GGA-PBEsol gives the ordered Mg0.5Zn0.5O (11-20) surface [#156] (9.8 Å film) a mean distance to the nearest neighbour of 1.929 Å, a distance between the film's outermost nuclei of 8.235 Å and a shortest distance between two atoms of 1.870 Å.

PBE+D3(BJ) predicts that a sheet of HfTiSe2Te2 [P2/m] (1 layer) has a mean distance to the nearest neighbour of 2.663 Å, a height between the outermost atoms of 3.747 Å, a lattice constant a of 3.668 Å and a lattice constant b of 6.416 Å.

GGA-PBEsol gives a slab cut parallel to the (0001) plane of tellurium (about 8 Å thick) (remark: doubtful) a mean distance to the nearest neighbour of 2.867 Å.

r²SCAN gives the GaIn2P3 (010) surface [#44] (18.2 Å film) a mean distance to the nearest neighbour of 2.430 Å, a distance between the film's outermost nuclei of 16.52 Å and a shortest distance between two atoms of 2.360 Å.

GGA-PBEsol predicts that the titanium monoaluminide (11-20) surface [#187] (8.5 Å film) has a mean distance to the nearest neighbour of 2.718 Å, a distance between the film's outermost nuclei of 7.007 Å and a shortest distance between two atoms of 2.684 Å.

PBE+D3(BJ) predicts that an isolated sheet of ordered In0.5Ga0.5Se [#160] (2 layers) has a mean distance to the nearest neighbour of 2.573 Å, a height between the outermost atoms of 13.30 Å and a mean spacing of the layers of 8.175 Å.

GGA-PBE predicts that an isolated sheet of ordered Ba0.5Ca0.5BiS2F has a mean distance to the nearest neighbour of 2.544 Å, a height between the outermost atoms of 11.35 Å, a lattice constant a of 5.751 Å, a lattice constant b of 5.768 Å, a mean distance from Ca to its 4 nearest neighbours of 2.330 Å and a mean distance from Ba to its 4 nearest neighbours of 2.683 Å.

GGA-PBEsol predicts that the NbKS2 (11-20) surface [#194] (5.1 Å film) has a mean distance to the nearest neighbour of 2.595 Å, a distance between the film's outermost nuclei of 4.501 Å and a shortest distance between two atoms of 2.365 Å.

GGA-PBEsol gives a slab cut parallel to the (110) plane of Al2NiCo (about 8 Å thick, with Fe for the outermost Al) a mean distance to the nearest neighbour of 2.397 Å, a height between the outermost atoms of 6.008 Å and a distance from a replaced site to the nearest atom of the rest of the film of 2.390 Å.

GGA-PBE gives the α-strontium (001) surface (9.0 Å film) a mean distance to the nearest neighbour of 4.227 Å, a distance between the film's outermost nuclei of 5.939 Å and a shortest distance between two atoms of 4.227 Å.

r²SCAN gives the (111) surface of vacancy-ordered double perovskite Rb2PdCl6 [Fm-3m] (17.1 Å film) a mean distance to the nearest neighbour of 2.585 Å, a distance between the film's outermost nuclei of 14.20 Å and a shortest distance between two atoms of 2.328 Å.

r²SCAN predicts that the (001) surface of ThPd [Pnma] (11.6 Å film) has a mean distance to the nearest neighbour of 2.904 Å, a distance between the film's outermost nuclei of 10.29 Å and a shortest distance between two atoms of 2.846 Å.